Formula; Space group; Functional; Remark; Energy of mixing ΔE_mix (reference states: In5P4Sb and Al5P4Sb, both in space group I-4) [meV/atom]
Al3In2P4Sb; P1, #1; DFT (LDA); doubtful: it includes the strain energy of another functional's geometry; 2.966
Al4InP4Sb; I-4, #82; rev-vdW-DF2; doubtful: it includes the strain energy of another functional's geometry; 4.467